crystal & space group & functional & result \\
\hline
orthorhombic BaB$_2$Se$_6$ & Cmce & DFT-r2SCAN & mean atoms-in-molecules (AIM) basin volume for Ba 29.6 Å^3; mean atoms-in-molecules (AIM) basin volume for B 6.3 Å^3; mean atoms-in-molecules (AIM) basin volume for Se 31.5 Å^3 \\
La6Pt2Sn & Immm & DFT-r2SCAN & mean atoms-in-molecules (AIM) basin volume for La 29.3 Å^3; mean atoms-in-molecules (AIM) basin volume for Pt 31.3 Å^3; mean atoms-in-molecules (AIM) basin volume for Sn 45.8 Å^3 \\
Mg2Ir3Sn & R-3m & DFT-r2SCAN & mean atoms-in-molecules (AIM) basin volume for Mg 6.2 Å^3; mean atoms-in-molecules (AIM) basin volume for Ir 25.0 Å^3; mean atoms-in-molecules (AIM) basin volume for Sn 17.8 Å^3 \\
orthorhombic CoRh$_4$Pt$_5$ intermetallic & Pmmm & DFT-r2SCAN & mean atoms-in-molecules (AIM) basin volume for Co 10.1 Å^3; mean atoms-in-molecules (AIM) basin volume for Rh 13.5 Å^3; mean atoms-in-molecules (AIM) basin volume for Pt 15.9 Å^3 \\
La2MgFe2 & Cmmm & DFT-r2SCAN & mean atoms-in-molecules (AIM) basin volume for La 26.9 Å^3; mean atoms-in-molecules (AIM) basin volume for Mg 24.0 Å^3; mean atoms-in-molecules (AIM) basin volume for Fe 24.3 Å^3 \\
rhombohedral Li$_3$CaCrN$_3$ (lithium calcium chromium nitride) & R$\bar{3}$ & DFT-r2SCAN & mean atoms-in-molecules (AIM) basin volume for Li 3.0 Å^3; mean atoms-in-molecules (AIM) basin volume for Ca 12.4 Å^3; mean atoms-in-molecules (AIM) basin volume for Cr 10.0 Å^3; mean atoms-in-molecules (AIM) basin volume for N 18.3 Å^3 \\
rhombohedral V$_4$Cr$_3$ intermetallic & R$\bar{3}$m & DFT-r2SCAN & mean atoms-in-molecules (AIM) basin volume for V 11.8 Å^3; mean atoms-in-molecules (AIM) basin volume for Cr 13.8 Å^3 \\
CsBiMgTe3 & P21/m & r²SCAN+rVV10 & mean atoms-in-molecules (AIM) basin volume for Cs 40.2 Å^3; mean atoms-in-molecules (AIM) basin volume for Bi 26.9 Å^3; mean atoms-in-molecules (AIM) basin volume for Mg 7.3 Å^3; mean atoms-in-molecules (AIM) basin volume for Te 51.5 Å^3 \\